According to r²SCAN+SOC, SrIr2Ge2 [No. 139] has an electronic DOS in a window of about ±0.4 eV centered on the Fermi energy of 0.265 states/eV per atom.